Calculated properties

At the r2SCAN level, Hf4Cr2ZnCd (Pmmm, #47) (superlattice, 1/1 stacking) shows a computed electronic band gap of 0.00 eV.